Calculated properties

crystal; symmetry; functional; result
ordered CuSe0.5S1.5; Pm; r2SCAN; elastic constant C46 -1.0 GPa
Ba3MoO6; P21/c; r2SCAN; "elastic constant C44 32.7 GPa; elastic constant C55 28.6 GPa; elastic constant C66 45.8 GPa; elastic constant C15 -7.2 GPa; elastic constant C25 13.2 GPa; elastic constant C35 -10.5 GPa"
La2NiO4; Cmce; r2SCAN+U; "elastic constant C44 71.3 GPa; elastic constant C55 101 GPa; elastic constant C66 69.6 GPa"
FeCo6Al5; Cmmm; r2SCAN; "elastic constant C44 152 GPa; elastic constant C55 153 GPa; elastic constant C66 68.2 GPa"